First-principles data

[HSE06 with spin-orbit coupling] Ca3Bi2Te6 [R-3m]: HSE06 band gap including spin-orbit coupling = 0.47 eV, valence-band-edge spin splitting calculated with HSE06 = 0.000 meV, linear spin-splitting coefficient at the valence band maximum (HSE06) = 0.00 eV Å, Rashba-like share of the spin pattern at the top of the valence band (HSE06 hybrid functional) = 0.00 %, CB-edge spin splitting Δ_c from HSE06 = 0.000 meV, CBM k-linear spin-splitting strength (HSE06+SOC) = 0.00 eV Å
[HSE06 with spin-orbit coupling] rhombohedral BiScTe₃ [R3m]: HSE06 band gap including spin-orbit coupling = 0.00 eV